| formula | symmetry | case | theory | remark | result |
|---|---|---|---|---|---|
| SrLaIr | P3m1 | Y_La, 1 in 9 | mBEEF | - | density of states N(E) averaged over approximately EF ± 0.4 eV 0.493 states/eV per atom |
| MgY2O4 | Imma | V_Mg^0, 28-atom cell | PBE0 | doubtful: the cell, or its vacuum, may be too small for this result | computed largest spacing between adjacent energy levels near the Fermi level 2.741 eV; computed HOMO-LUMO energy gap ΔEHL 2.675 eV |